At the DFT (r2SCAN) level, Rb₂HfCl₆ (space group No. 148) shows a mean electronic relative permittivity of 2.766, a long-wavelength refractive index (mean over directions) of 1.663 and a birefringence (extraordinary less ordinary index) of 0.000.
According to DFT (r2SCAN), MgBe₂ZnSe₄ (space group No. 111) has a mean electronic relative permittivity of 5.441, a long-wavelength refractive index (mean over directions) of 2.333 and a birefringence (extraordinary less ordinary index) of 0.024.
At the AK13 level, Zn₂SnGeN₄ (space group No. 82) shows a mean electronic relative permittivity of 6.022 and a long-wavelength refractive index (mean over directions) of 2.454.
At the r2SCAN+D3(BJ)-ATM level, orthorhombic Ba₂In₂O₅ (+2% biaxial strain in the (001) plane) (remark: doubtful) shows a mean electronic relative permittivity of 4.188 and a long-wavelength refractive index (mean over directions) of 2.046.